Task: estimate the rev-vdW-DF2 result for the Langmuir–Hinshelwood step IrCl3* + B* → IrCl2* + BCl* on the (111) surface of Ir precovered with 21.3 B per nm² (1.03 nm² cell) (remark: the saddle has no imaginary mode on a rigid slab; the surface itself rearranges; the layer rearranges into a higher form than its reference, and a lower one may exist; the search may have missed a lower arrangement of the layer; the barrier may be too low, as DFT didn't follow the whole path).
Answer: Ir-Cl distance in the transition state (breaking bond) 2.39 Å, Cl-B distance in the transition state (forming bond) 2.82 Å, net Bader charge on the adsorbate in the transition state -1.12 e and zero-point correction to the forward barrier -0.04 eV